Zr4TaAl (Amm2, no. 38)
functional: EAM (force field)
remark: doubtful: the cell and its end members may not have kept one structure
Ta5Al–Zr5Al mixing energy (Cmmm endmembers as reference): -13.57 meV per atom